Simulation summary

Q: What does r2SCAN give for Ti diffusion along the symmetrical [1-10] tilt boundary (Σ = 3, (112) boundary plane) in face-centred cubic Cu (remark: this method missed its lab check)?
A: The energy of substitutional Ti relative to the lowest-energy Ti configuration there is 0.00 eV, the excess energy of the Ti_Cu–V_Cu defect complex over the most favorable Ti state there is 0.72 eV and the relative energy of the Ti interstitial or interstitialcy, referenced to the most stable Ti state there is 1.10 eV.